First-principles data

With HSE06+D3(BJ), we obtain for GaAuTe2 (P1, triclinic) a calculated widest gap near the Fermi level of 0.460 eV and a calculated gap between filled and empty levels of 0.460 eV.